{"compound": "calcium silicon nitride (CaSiN2)", "space_group": "I-42d", "method": "r2SCAN+rVV10", "bulk modulus [GPa]": 152}
{"compound": "LiRh4In5", "space_group": "Cmmm", "system": "(511) surface", "method": "r2SCAN+rVV10", "surface energy [J/m2]": 1.3}